Q: What does HSE give for CoO6ScSr2 (C2/m)?
A: The sizes of the largest moments within atomic spheres (Co) is 1.78 μB.

Q: What does r²SCAN give for In2SnO5 (Pnma)?
A: The elastic constant (C44) is 55.7 GPa, the elastic constant (C55) is 53.2 GPa and the elastic constant (C66) is 95.3 GPa.

Task: estimate the r²SCAN result for NiAs-type CrTe (P63/mmc).
Answer: electrons per atom (filled shells, Cr 3d) 4.9, band centre from the Fermi level (filled shells, Cr 3d) -2.22 eV, electrons per atom (filled shells, Te 5s) 1.8, band centre from the Fermi level (filled shells, Te 5s) -12.09 eV, electrons per atom (filled shells, Te 5p) 4.6 and band centre from the Fermi level (filled shells, Te 5p) -3.82 eV

Q: What does r²SCAN give for AlBa2NbS6 (R-3m)?
A: The mean Bader basin volume (Ba) is 26.4 Å³, the mean Bader basin volume (Al) is 4.4 Å³, the mean Bader basin volume (Nb) is 11.6 Å³ and the mean Bader basin volume (S) is 27.0 Å³.